{"compound": "Pca2₁ ZrO₂ with Al on 6.25% and W on 3.12% of the cation sites", "system": "no applied stress, Zr₂₉Al₂WO₆₄ quasirandom supercell (one configuration), homogeneous reversal via polar-spacer layer interchange", "method": "r2SCAN+rVV10", "transition-state cell volume normalized per cation site [Å^3]": 33.83, "calculated VBM–CBM gap (at the transition state) [eV]": 3.06}
{"compound": "polar orthorhombic (Pca21) HfO2 with Gd on 6.25% of the cation sites and compensating vacancies on 1.56% of the O sites", "system": "(001) film at +2% biaxial strain, one quasi-random Hf30Gd2O63 cell, uniform polarization reversal with oxygen crossing the cation planes, through Pbcm", "method": "r2SCAN+rVV10", "remark": "4f levels left out", "transition-state cell volume normalized per cation site [Å^3]": 33.46, "calculated VBM–CBM gap (at the transition state) [eV]": 3.59}
{"compound": "Eu-doped orthorhombic Pbcn HfO₂ with 6.25% of cation sites doped and charge-compensating O vacancies on 1.56% of O sites", "system": "stress-free, Hf₃₀Eu₂O₆₃ SQS supercell, one configuration", "method": "r2SCAN+rVV10", "volume per cation [Å^3]": 36.38}
{"compound": "polar orthorhombic (Pca21) Hf₀.₅Zr₀.₅O₂ with Sr on 3.12% of the cation sites and compensating vacancies on 1.56% of the O sites", "system": "(111) film, 0% biaxial strain, Zr₁₆Hf₁₅SrO₆₃ SQS cell, homogeneous polarization switching via Pbcm with O crossing the cation planes", "method": "r2SCAN+rVV10", "transition-state cell volume normalized per cation site [Å^3]": 33.19, "calculated VBM–CBM gap (at the transition state) [eV]": 3.92}
{"compound": "Be/Hf co-doped zinc-blende GaN (4.17% Be and 4.17% Hf, as fractions of cation sites)", "system": "stress-free, Ga₄₄Be₂Hf₂N₄₈ SQS supercell, one configuration", "method": "r2SCAN+rVV10", "volume per cation [Å^3]": 22.62}
{"compound": "GaN in the flat-layer P6_3/mmc-type hexagonal structure (planarity imposed), with Zn on 16.7% and Si on 16.7% of cation sites", "system": "epitaxially strained to the (0001) plane of the wurtzite phase at -2% biaxial strain, single Ga₃₂Zn₈Si₈N₄₈ SQS", "method": "r2SCAN+rVV10", "volume per cation [Å^3]": 22.11, "lattice parameter ratio c/a": 1.738, "half the trace of the in-plane stress tensor (tensile positive) [GPa]": -22.7}
{"compound": "Si-doped zinc-blende Zn₀.₆₇Mg₀.₃₃O (2.08% of cation sites) with 2.08% compensating cation vacancies", "system": "stress-free, Zn₃₀Mg₁₆SiO₄₈ SQS supercell, one configuration", "method": "r2SCAN+rVV10", "volume per cation [Å^3]": 23.35}
{"compound": "(Al, Ta) co-doped monoclinic Hf₀.₅Zr₀.₅O₂ (P21/c) with 6.25% Al and 6.25% Ta on the cation sites", "system": "in-plane lattice fixed to the polar phase's (001) plane at 0% biaxial strain, most stable orientation of this phase, one Hf₁₄Zr₁₄Al₂Ta₂O₆₄ special quasirandom structure", "method": "r2SCAN+rVV10", "volume per cation [Å^3]": 33.99, "half the trace of the in-plane stress tensor (tensile positive) [GPa]": 1.1}
{"compound": "wurtzite-structure AlN containing 4.17 at.% indium and 4.17 at.% gadolinium relative to total cations", "system": "zero stress, one Al₄₄In₂Gd₂N₄₈ SQS supercell, coherent switching path through the planar layered-hexagonal structure", "method": "r2SCAN+rVV10", "remark": "4f levels left out", "transition-state cell volume normalized per cation site [Å^3]": 20.56, "c/a ratio at the transition state": 1.287, "calculated VBM–CBM gap (at the transition state) [eV]": 3.20}
{"compound": "zinc blende ZnO with Ga on 8.33% of the cation sites and compensating vacancies on 4.17% of the cation sites", "system": "stress-free, one quasi-random Zn42Ga4O48 cell", "method": "r2SCAN+rVV10", "volume per cation [Å^3]": 23.30}
{"compound": "non-polar orthorhombic Hf₀.₅Zr₀.₅O₂ (space group Pbcn) co-doped with 6.25 cat.% Sc and 3.12 cat.% W", "system": "stress-free, Zr₁₅Hf₁₄Sc₂WO₆₄ SQS supercell, one configuration", "method": "r2SCAN+rVV10", "volume per cation [Å^3]": 36.50}
{"compound": "wurtzite AlN alloyed with Y at 8.33% of the cation sites", "system": "uniform switching path through layered-hexagonal, (0001) film, ε_biax = +3%, one quasirandom Al₄₄Y₄N₄₈ cell", "method": "r2SCAN+rVV10", "transition-state cell volume normalized per cation site [Å^3]": 20.07, "c/a ratio at the transition state": 1.336, "calculated VBM–CBM gap (at the transition state) [eV]": 3.17}
{"compound": "wurtzite-structure ZnO containing 16.7 at.% sodium and 16.7 at.% yttrium relative to total cations", "system": "zero stress, one Zn₃₂Na₈Y₈O₄₈ SQS supercell, coherent switching path through the planar layered-hexagonal structure", "method": "r2SCAN+rVV10", "transition-state cell volume normalized per cation site [Å^3]": 24.85, "c/a ratio at the transition state": 1.304, "calculated VBM–CBM gap (at the transition state) [eV]": 1.79}
{"compound": "polar orthorhombic (Pca21) Hf0.5Zr0.5O2 with Mg on 3.12% of the cation sites and compensating vacancies on 1.56% of the O sites", "system": "(001) film at +1% biaxial strain, one quasi-random Zr16Hf15MgO63 cell, uniform polarization reversal with the polar and spacer layers swapping roles", "method": "r2SCAN+rVV10", "transition-state cell volume normalized per cation site [Å^3]": 34.22, "calculated VBM–CBM gap (at the transition state) [eV]": 4.04}
{"compound": "Pca2₁ HfO₂ with Y on 6.25% and Nb on 6.25% of the cation sites", "system": "(001) film, equibiaxial strain +2%, one SQS realization (Hf₂₈Y₂Nb₂O₆₄), lowest unconstrained path found for polarization switching in 32 f.u.", "method": "r2SCAN+rVV10", "transition-state cell volume normalized per cation site [Å^3]": 34.54, "calculated VBM–CBM gap (at the transition state) [eV]": 3.66}
{"compound": "polar orthorhombic (Pca21) HfO2 with La on 12.5% of the cation sites and compensating vacancies on 3.12% of the O sites, with the dopants filling adjacent cation planes in turn, normal to the polar phase's b axis", "system": "stress-free, Hf28La4O62 cell", "method": "r2SCAN+rVV10", "volume per cation [Å^3]": 34.49, "d_polar, anion average, referenced to fluorite sites [Å]": 0.257}
{"compound": "Sc+Mo co-substituted HfO₂ with the tetragonal P42/nmc structure (cation-site fractions: 6.25% Sc, 3.12% Mo)", "system": "stress-free, Hf₂₉Sc₂MoO₆₄ SQS supercell, one configuration", "method": "r2SCAN+rVV10", "volume per cation [Å^3]": 32.94}
{"compound": "wurtzite AlN with Mg on 4.17% of the cation sites and Ge on 4.17% of the cation sites", "system": "stress-free, one quasi-random Al44Mg2Ge2N48 cell, lowest unconstrained path found for polarization reversal in 48 formula units", "method": "r2SCAN+rVV10", "transition-state cell volume normalized per cation site [Å^3]": 21.37, "c/a ratio at the transition state": 1.619, "calculated VBM–CBM gap (at the transition state) [eV]": 3.99}
{"compound": "polar orthorhombic (Pca21) HfO₂ with La on 6.25% of the cation sites and compensating vacancies on 1.56% of the O sites", "system": "(001) film, equibiaxial strain -1%, one SQS realization (Hf₃₀La₂O₆₃), lowest unconstrained path found for polarization switching in 32 f.u.", "method": "r2SCAN+rVV10", "transition-state cell volume normalized per cation site [Å^3]": 33.78, "calculated VBM–CBM gap (at the transition state) [eV]": 4.01}
{"compound": "wurtzite-structure GaN containing 4.17 at.% lithium and 8.33 at.% hafnium relative to total cations", "system": "zero stress, one Ga₄₂Hf₄Li₂N₄₈ SQS supercell, coherent switching path through the planar layered-hexagonal structure", "method": "r2SCAN+rVV10", "transition-state cell volume normalized per cation site [Å^3]": 22.61, "c/a ratio at the transition state": 1.396, "calculated VBM–CBM gap (at the transition state) [eV]": 1.66}
{"compound": "wurtzite ZnO with Be on 8.33% of the cation sites", "system": "(0001) film at -1% biaxial strain, one quasi-random Zn44Be4O48 cell, uniform polarization reversal through the layered hexagonal structure", "method": "r2SCAN+rVV10", "transition-state cell volume normalized per cation site [Å^3]": 21.68, "c/a ratio at the transition state": 1.607, "calculated VBM–CBM gap (at the transition state) [eV]": 1.58}
{"compound": "polar orthorhombic (Pca21) Hf₀.₅Zr₀.₅O₂ with Be on 3.12% of the cation sites and compensating vacancies on 1.56% of the O sites", "system": "(111) film, -2% biaxial strain, Zr₁₆Hf₁₅BeO₆₃ SQS cell, homogeneous polarization switching via Pbcm with O crossing the cation planes", "method": "r2SCAN+rVV10", "transition-state cell volume normalized per cation site [Å^3]": 32.31, "calculated VBM–CBM gap (at the transition state) [eV]": 4.04}
{"compound": "Zn+Mo co-substituted ZrO₂ with the tetragonal P42/nmc structure (cation-site fractions: 6.25% Zn, 6.25% Mo)", "system": "stress-free, Zr₂₈Zn₂Mo₂O₆₄ SQS supercell, one configuration", "method": "r2SCAN+rVV10", "remark": "the tetragonal cell is distorted, and is tetragonal only on average", "volume per cation [Å^3]": 33.72}
{"compound": "wurtzite-structure AlN containing 8.33 at.% gallium and 8.33 at.% gadolinium relative to total cations", "system": "zero stress, one Al₄₀Ga₄Gd₄N₄₈ SQS supercell, coherent switching path through the planar layered-hexagonal structure", "method": "r2SCAN+rVV10", "remark": "4f levels left out", "transition-state cell volume normalized per cation site [Å^3]": 20.97, "c/a ratio at the transition state": 1.279, "calculated VBM–CBM gap (at the transition state) [eV]": 3.08}